Simulation summary

PET-OMat-S (machine-learned potential) gives a neutral manganese-on-copper antisite defect in SrCuMnSe3 [P2_1/m, #11] (24-atom cell, from the pure elements) a formation energy of -0.22 eV.

PBEsol predicts that a neutral aluminum-on-gallium antisite defect in Ti2Rh2Ni2GaAl [P-4m2, #115] (32-atom cell, from the pure elements) has a formation energy of -0.40 eV.

PBEsol+D3(BJ) gives neutral interstitial barium in BaAlGeF [P4/nmm, #129] (32-atom cell, from the pure elements) (remark: doubtful: it includes the strain energy of another functional's geometry) a formation energy of 1.77 eV.

PBEsol predicts that a neutral vacancy on the francium sublattice in FrAsSe3 [P2_1, #4] (30-atom cell, from the pure elements) has a formation energy of 3.33 eV.

SevenNet-0+D3(BJ) (machine-learned potential) gives a neutral cadmium-on-zinc antisite defect (site 6 of 7) in CdZn7S6Se2 [P3m1, #156] (48-atom cell, from the pure elements) a formation energy of 0.52 eV.

MACE-MPA-0 (machine-learned potential) predicts that a neutral hydrogen interstitial in Ca2NbPt3Ge4 [P-4m2, #115] (30-atom cell, from the pure elements) has a formation energy of -0.07 eV.

PBEsol predicts that a neutral phosphorus-on-arsenic antisite defect in Y4AsP2 [P2_1/m, #11] (28-atom cell, from the pure elements) has a formation energy of -0.01 eV.

optPBE-vdW predicts that a neutral vacancy on the phosphorus sublattice (site 2 of 3) in Al6N2P3As [Cm, #8] (36-atom cell, from the pure elements) (remark: doubtful: it includes the strain energy of another functional's geometry) has a formation energy of 2.91 eV.

PBEsol gives a neutral Y-on-Ir antisite (4-fold site) in Y4Ir7Ge6 [Im-3m] (34-atom cell, from the pure elements) a formation energy of 2.11 eV.

r2SCAN+rVV10 predicts that a neutral lithium interstitial in MgHfTi2O7 [C2, #5] (33-atom cell, from the pure elements) (remark: doubtful: it includes the strain energy of another functional's geometry) has a formation energy of -0.76 eV.

HSE06 gives a neutral Te vacancy in Y2Ni2Te [P-6m2] (35-atom cell, from the pure elements) (remark: doubtful: it includes the strain energy of another functional's geometry) a formation energy of 3.38 eV.

LDA gives a neutral Ge vacancy (site 2 of 2) in Si2CGe [Pmc21] (32-atom cell, from the pure elements) (remark: doubtful: it includes the strain energy of another functional's geometry) a formation energy of 0.71 eV.

r²SCAN predicts that a neutral calcium-on-platinum antisite defect (4-fold site) in Ca2Pt3CuGa4 [P-4m2, #115] (30-atom cell, from the pure elements) has a formation energy of 2.60 eV.

r²SCAN gives a neutral I-on-Tl antisite in a sheet of LaTlI (24-atom cell, from the pure elements) (remark: doubtful) a formation energy of 0.74 eV.

HSE06 predicts that a neutral P vacancy (site 5 of 5) in Ga8P5As3 [R3m] (48-atom cell, from the pure elements) (remark: doubtful: it includes the strain energy of another functional's geometry) has a formation energy of 3.88 eV.

r²SCAN gives a neutral vacancy on the selenium sublattice (site 3 of 5) in Cd3Zn3SSe5 [P3m1, #156] (36-atom cell, from the pure elements) a formation energy of 2.53 eV.

rev-vdW-DF2 predicts that neutral interstitial aluminum in La2Ir3PdAl4 [P-4m2, #115] (40-atom cell, from the pure elements) (remark: doubtful: it includes the strain energy of another functional's geometry) has a formation energy of 2.40 eV.

r²SCAN gives neutral interstitial nitrogen in Nb2MoCrN4 [C2/m, #12] (32-atom cell, from the pure elements) a formation energy of 2.60 eV.

PBEsol predicts that a neutral vacancy on the palladium sublattice (site 3 of 3) in Fe4PtPd3 [Pmma, #51] (32-atom cell, from the pure elements) has a formation energy of 2.13 eV.

MACE-MPA-0 (machine-learned potential) gives a neutral vacancy on the carbon sublattice in MgSnC2O6 [R-3, #148] (40-atom cell, from the pure elements) a formation energy of 4.69 eV.

LDA predicts that a neutral vacancy on the sulfur sublattice (next to 4 Mo) in Chevrel-phase YMo6S8 [R-3, #148] (30-atom cell, from the pure elements) (remark: doubtful: it includes the strain energy of another functional's geometry) has a formation energy of 4.12 eV.

PBEsol predicts that a neutral vacancy on the potassium sublattice in KMnCl3 [P2_1/m, #11] (30-atom cell, from the pure elements) (remark: not the ground state) has a formation energy of 3.70 eV.

r2SCAN+SOC gives a neutral vacancy on the magnesium sublattice in MgPd2Cu [P4/mmm, #123] (32-atom cell, from the pure elements) (remark: doubtful: it includes the strain energy of another functional's geometry) a formation energy of 2.42 eV.

PBEsol predicts that a neutral lead-on-selenium antisite defect (site 3 of 4) in MgPb7Se8 [P-1, #2] (32-atom cell, from the pure elements) (remark: doubtful) has a formation energy of 3.08 eV.

HSE06 gives a neutral germanium-on-tin antisite defect (site 2 of 4) in Sn4Ge3Si5 [Pmm2, #25] (24-atom cell, from the pure elements) (remark: doubtful: it includes the strain energy of another functional's geometry) a formation energy of -0.24 eV.

HSE06+D3(BJ) predicts that a neutral vacancy on the platinum sublattice (site 2 of 2) in TiPt4S10 [P-3m1, #164] (45-atom cell, from the pure elements) (remark: doubtful: it includes the strain energy of another functional's geometry) has a formation energy of 6.19 eV.

PET-OMat-S (machine-learned potential) gives a neutral Ta-on-Nb antisite in TaNbSi3C5 [P3m1] (40-atom cell, from the pure elements) a formation energy of -0.24 eV.

SOGGA gives a neutral Ag interstitial in Au2Ag [I41/amd] (24-atom cell, Ag-rich) (remark: doubtful: it includes the strain energy of another functional's geometry) a formation energy of 3.12 eV.

rVV10 predicts that a neutral vacancy on the sulfur sublattice (site 2 of 4) in Ta2WVS8 [Imm2, #44] (24-atom cell, from the pure elements) has a formation energy of 3.07 eV.

MS0 gives a neutral vacancy on the antimony sublattice (site 1 of 3) in InGa4P2Sb3 [R3m, #160] (30-atom cell, from the pure elements) (remark: doubtful: it includes the strain energy of another functional's geometry) a formation energy of 2.98 eV.

PET-OMat-S (machine-learned potential) gives a neutral hydrogen interstitial in Y8Sn5Bi [I-4, #82] (28-atom cell, from the pure elements) a formation energy of -0.24 eV.

PET-OMat-S (machine-learned potential) gives a neutral vacancy on the nickel sublattice (site 3 of 3) in Zr2PdNi3In2 [P-4m2, #115] (32-atom cell, from the pure elements) a formation energy of 0.82 eV.